Within transition-state theory on rev-vdW-DF2//r²SCAN+rVV10, the reaction HfCp(NMe2)3 → C11H22HfN3* + H* (by C-H scission; HfCp(NMe2)3 = (cyclopentadienyl)tris(dimethylamido)hafnium) at a full inhibitor layer of benzaldehyde (bound by benzaldehyde → C7H5O* + ½ H2; 2.5 per nm²), less one molecule per cell, on clean (0001) surface of ruthenium (cell footprint 1.57 nm², gas pressure set to 10 Pa) (remark: not checked against measurements; an unconfirmed saddle; assumes that the H is carried off; with estimated vibrations) is found to have a base-10 logarithm of the per-site net rate in s⁻¹ at 150 °C, assuming no competing reactions of -2.2, a base-10 logarithm of the per-site net rate in s⁻¹ at 250 °C, assuming no competing reactions of -3.1 and a base-10 logarithm of the per-site net rate in s⁻¹ at 350 °C, assuming no competing reactions of -3.7.
gaseous Ru(Me-amd)(CH3)(CO)2 (Me-amd: N,N'-dimethylacetamidinate) was studied in ωB97X-V, where its dipole moment μ equals 3.94 D.
Within binary-encounter-Bethe (BEB) theory on Hartree-Fock orbitals with an ωB97M-V threshold, gaseous SiCl2(OSiMe3) (name: dichloro(trimethylsiloxo)silicon) (remark: not checked against measurements) is found to have a total ionization cross section at an incident electron energy of 10 eV of 0.182 Å², a total ionization cross section at an incident electron energy of 12 eV of 0.443 Å², a total ionization cross section at an incident electron energy of 15 eV of 1.99 Å², a total ionization cross section at an incident electron energy of 20 eV of 6.91 Å², a total ionization cross section at an incident electron energy of 30 eV of 14.0 Å² and a total ionization cross section at an incident electron energy of 50 eV of 19.9 Å².
gaseous Mg(NHMe)2 (name: bis(methylamido)magnesium) was studied in B2GP-PLYP-D3(BJ)//ωB97X-D3(BJ) (remark: not checked against measurements), where its ionisation energy (vertical) equals 7.95 eV, its adiabatic ionisation potential (AIP) equals 7.67 eV, its adiabatic EA equals 0.27 eV and its vertical detachment energy (VDE) of the anion equals 0.80 eV.
Within r²SCAN+rVV10 with HSE06 band edges, the O interstitial (O(i)) in γ-InSe (R3m, No. 160) (under the most favourable growth conditions for the dopant, Δμ_O = -2.8 eV relative to the elemental phase) (remark: a lower state may be missing; the defect may not keep this charge in a larger cell; not checked against measurements) is found to have a formation energy in the -1 charge state with the Fermi level at the valence band maximum of 3.06 eV.
Within HSE06 ΔSCF on r²SCAN geometries, a defect pair of As incorporated on the N sublattice and As incorporated on the N sublattice (As(N)–As(N)) in hexagonal GaN (charge +2, atom: N with 4 Ga at 1.91 to 1.98 Å, 3.5 Å from the defect) (remark: such values missed their lab check) is found to have a N 1s core-level shift relative to the perfect crystal of 0.83 eV.
The reaction O-H* + Si(nPr)Cl3 → O-Si(nPr)Cl2* + HCl (first ligand exchange) on hydroxylated α-cristobalite SiO2(101) with 4.9 single silanols per nm² (1.63 nm² surface cell) was studied in r²SCAN+rVV10 (remark: this method missed its lab check on barriers; a higher saddle may lie on the way), where its energy barrier measured from the adsorbed state equals 0.80 eV, its ETS relative to separated reactants equals 0.19 eV, its ΔE‡_rev (adsorbed products) equals 1.17 eV and its maximum uphill energy along the full pathway through desorption, from any state to any later one equals 0.80 eV.
an unsupported (001) nanosheet comprising 3 cationic layers of orthorhombic Pca21-ZrO2 (polar axis along c, 1×2 supercell, 1 O²⁻ transferred from the negative to the positive surface per 53 Å²) was studied in HSE06 on r²SCAN+rVV10 geometries (remark: not checked against measurements; it may have no barrier to the lower form; only metastable; the k-mesh can miss a band edge), where its Eea relative to the bulk conduction-band edge (positively polarised face) equals 3.64 eV and its Eea relative to the bulk conduction-band edge (negatively polarised face) equals 2.87 eV.
Within r²SCAN+rVV10, TiO2 in the rutile structure with Al on 2 of the Ti sites and 1 O site left vacant in 8 formula units ((110) epilayer, +2% biaxial strain, most stable atomic arrangement identified, sp. gr. Cm, ideal rutile crystal axes chosen so that a ≤ b) (remark: not checked against measurements; the cell is polar, so this may be a frozen ferroelectric's response; undoped rutile TiO2 comes out much too soft; includes local shifts around the defects) is found to have a polarization estimated from nominal ionic charges of 14.5 μC cm⁻².
Ca incorporated on the Sn sublattice (Ca(Sn)) in rutile SnO2 (P4_2/mnm, No. 136) (1×10²⁰ cm⁻³ of defects in the -2 charge state, neglecting phonon-carrier scattering) was studied in r²SCAN + T-matrix and Boltzmann transport (remark: this method missed its lab check on dopants that give free carriers; the defect's scattering is probably a little low), where its in-plane (⊥ c) lattice thermal conductivity at room temperature equals 33.5 W/m·K and its lattice thermal conductivity along the c axis at room temperature equals 46.0 W/m·K.
wurtzite AlN with Mg on 4.17% of the cation sites and Ta on 2.08% of the cation sites (stress-free, one quasi-random Al45Mg2TaN48 cell) was studied in HSE06 hybrid DFT (remark: the same calculation in r2SCAN+rVV10 missed its lab check), where its k_t² equals 8.3 %.
Gd incorporated on the La sublattice (Gd(La)) in hexagonal La2O3 (P-3m1, No. 164) was studied in DD-RSH-CAM (remark: the carriers may be the host's own; a charge may not be stable; a further charge may be stable), where its max. stable charge state q equals 2 e.
the gas-phase ion-pair formation e⁻ + Mg(NH2)(OtBu) → Mg(OtBu)⁺ (rearranged) + NH2⁻ + e⁻ was studied in PBE0-D3(BJ)//ωB97X-D3(BJ) (remark: not checked against measurements), where its Eth (thermochemical, 0 K) equals 9.92 eV.
the dissociation of adsorbed CH3 into adsorbed CH2 and H on Mo(110) with 5.3 preadsorbed CH3 per nm² (surface cell area 1.12 nm²) was studied in r²SCAN+rVV10//rev-vdW-DF2 (remark: the same calculation in rev-vdW-DF2 missed its lab check on clean surfaces' barriers; the layer rearranges into a higher form than its reference, and a lower one may exist), where its reverse activation energy relative to the separately adsorbed products equals 1.17 eV.
the Ag_Co defect 0.9 Å beneath the Co/Si-terminated (100) surface of CoSi (Ag displaced from the lattice site after relaxation) was studied in BEEF-vdW on rescaled rev-vdW-DF2 geometries (remark: the same calculation in rev-vdW-DF2 missed its lab check on pure metals), where its E_seg (vs. equivalent site 4.3 Å deep, negative when this site is preferred) equals -1.75 eV.
Within ωB97X-D3(BJ), gaseous BH2(SiH3)⁻ (doublet, anion of: (silyl)borane) is found to have an E_ZPE of 1.119 eV, a lowest normal-mode frequency (harmonic) of 92 cm-1 and a max. harmonic vib. freq. of 2523 cm-1.